Simulation summary

| crystal | symmetry | case | theory | result |
|---|---|---|---|---|
| FeIr₆Mo | P4/mmm, #123 | - | r2SCAN | main component Vzz of the EFG tensor at Mo 0.40 ×10²¹ V/m²; Mo quadrupolar asymmetry parameter ηQ 0.16; abs(CQ) for Mo 0.215 MHz; highest Mo NQR frequency 0.064 MHz; Fe quadrupolar asymmetry parameter ηQ 0.01 |
| F4̄3m AlSb(100) deposited on F4̄3m InAs(100), fit 3 | - | - | r²SCAN+rVV10 | interfacial separation energy per unit area 1.96 J m-2; interface dipole barrier 0.18 eV |
| luzonite Ga₀.₇₅Al₀.₂₅As | - | Gaᵢ | HSE06 | (3+/+) level relative to the valence band maximum 0.34 eV; (3+/+) level's depth below the conduction band minimum 1.32 eV |
| FeNi14As | P4/mmm | - | r²SCAN + SOC | orbital moment μL of Fe for spins parallel to the c axis 0.055 μB; Fe orbital moment for magnetization along the a axis 0.054 μB |
| P3₂21 SiO₂(011̄1) deposited on I4̄2d CuAlTe₂(110) | - | - | r²SCAN+rVV10 | work of separation (WoS) 0.44 J m-2 |
| BaFe₂O₁₄P₄ | P1̄, #2 | - | r²SCAN + SOC | Fe orbital moment for magnetization along [−0.02 1 0.37] 0.013 μB; Fe orbital moment for magnetization along [−0.03 −0.48 1] 0.013 μB |
| Co₂IrRh | I4̄m2, #119 | - | r²SCAN + SOC | orbital moment μL of Ir for spins parallel to the c axis 0.026 μB; Ir orbital moment for magnetization along the a axis -0.034 μB |
| Ir₂Rh | Immm, #71 | - | r2SCAN | main component Vzz of the EFG tensor at Ir -2.16 ×10²¹ V/m²; Ir quadrupolar asymmetry parameter ηQ 0.13; abs(CQ) for Ir 42.6 MHz; highest Ir NQR frequency 21.4 MHz |
| MgO | - | B_Mg, in the growth regime where the defect forms most readily | r²SCAN with HSE06 band edges | formation energy E_f of the defect with charge +1 for a Fermi level at the top of the valence band -0.94 eV |
| RbAu2F7 | C2/c | 197Au Mössbauer spectrum | r2SCAN | Au Mössbauer ΔEQ -2.78 mm/s; main component Vzz of the EFG tensor at Au -24.3 ×10²¹ V/m²; Au quadrupolar asymmetry parameter ηQ 0.70 |
| Ba2CaRh | Immm | - | r²SCAN+rVV10 | abs(CQ) for Ca 4.40 MHz; highest Ca NQR frequency 0.943 MHz; main component Vzz of the EFG tensor at Rh 4.30 ×10²¹ V/m²; Rh quadrupolar asymmetry parameter ηQ 0.11 |
| Ba12MgAu6 | Im-3 | - | r2SCAN | abs(CQ) for Mg 0.841 MHz; highest Mg NQR frequency 0.251 MHz; main component Vzz of the EFG tensor at Au 21.3 ×10²¹ V/m²; Au quadrupolar asymmetry parameter ηQ 0.65; abs(CQ) for Au 282 MHz; highest Au NQR frequency 151 MHz |